Computed values

Compound & Space group & Functional & Remark & Result \\
\hline
HfNb3TeS & P4mm & r²SCAN & - & cell volume per atom 19.8 Å3/atom \\
FeNbO$_{2}$F$_{4}$ & P$\bar{3}$ & r2SCAN+U+rVV10 & the magnetic order is undecided & site magnetic moment (max.) 4.09 Bohr magnetons; saturation magnetization 0.19 T; energy gain of the FM state over the most stable alternative spin configuration -93 meV per magnetic atom \\
MoCrRh$_{5}$Pt & Amm2 & r²SCAN & - & signed distance to the hull of all other phases (positive above) 50 meV atom⁻¹; density of states at the Fermi level 1.04 per eV per atom \\
Hf3Si5 & I41/amd & r²SCAN & - & cell volume per atom 16.4 Å3/atom \\
ScGeNbO$_{6}$ & Pnc2 & r²SCAN & - & volumetric mass density 5.23 g/cc; signed distance to the hull of all other phases (positive above) 51 meV atom⁻¹; E$_{coh}$ 6.28 eV atom⁻¹ \\
In$_{2}$GeS & I$\bar{4}$2d & HSE06 & - & computed band gap 0.68 eV \\
Cu2MoO5 & C2/m & r2SCAN+U & the magnetic order is undecided & net spin moment 0.12 μB/atom \\
Sr$_{3}$V$_{2}$MoGe$_{3}$ & P2$_{1}$/m & r²SCAN & - & net spin moment 0.00 μB/atom \\